When Er on InGaAs2(001) is calculated with r2SCAN, the specific interface energy γi is -3.10 J/m².

We ran r2SCAN on a Ni2In contact on Ga2AsSb(001) and found that its specific interface energy γi is 0.35 J/m².